Simulation summary

Within CCSD(T)//ωB97X-D3(BJ), the gas-phase dissociative ionization e⁻ + Ta(NEt)I3 → TaI3 + NEt⁺ (rearranged) + 2 e⁻ (remark: not checked against measurements; a ground state's spin is unsure) is found to have a 0 K thermochemical threshold energy of 13.43 eV.